Calculated properties

Within HSE06, NbMnC in P-62m (fixed HfMnC cell) is found to have a near-Fermi-level density of states (DOS, window half-width ≈ 0.2 eV) of 0.290 states/eV per atom.
Within LDA, CoCu in P-6m2 (under 2 GPa) is found to have a near-Fermi-level density of states (DOS, window half-width ≈ 0.2 eV) of 1.142 states/eV per atom, an avg. Fermi velocity v_F of 2.863 10⁵ m/s, a spin polarisation of the electronic states near the Fermi level of -66.71 % and a largest atomic spin magnetic moment of 1.482 μB.
InGeSb in Cm was studied in AM05, where its near-Fermi-level density of states (DOS, window half-width ≈ 0.2 eV) equals 0.387 states/eV per atom.
Within optB86b-vdW, MnAlB in Cmmm is found to have a near-Fermi-level density of states (DOS, window half-width ≈ 0.2 eV) of 0.475 states/eV per atom.
Y2CoPt3Si4 in P-4m2 was studied in PBEsol, where its near-Fermi-level density of states (DOS, window half-width ≈ 0.2 eV) equals 0.449 states/eV per atom, its spin polarisation of the electronic states near the Fermi level equals 11.54 %, its VRH shear modulus G equals 60.15 GPa, its Young's modulus (Voigt–Reuss–Hill average) equals 161.0 GPa, its elastic stiffness c11 equals 238.4 GPa and its elastic stiffness c12 equals 100.4 GPa.
Sr2ScCuO6 in Fm-3m (on the lattice of Sr2ScAuO6) was studied in PBEsol, where its near-Fermi-level density of states (DOS, window half-width ≈ 0.2 eV) equals 0.687 states/eV per atom.
Within r2SCAN, TaMoRuCo4Rh in Amm2 (uniaxial [100] strain of -1.5%) is found to have a near-Fermi-level density of states (DOS, window half-width ≈ 0.2 eV) of 0.723 states/eV per atom, a strain energy of 4.070 meV/atom and a uniaxial normal stress (compression negative) of -7.085 GPa.
Within r2SCAN, Ir3Ge4 in R-3m is found to have a near-Fermi-level density of states (DOS, window half-width ≈ 0.2 eV) of 0.315 states/eV per atom.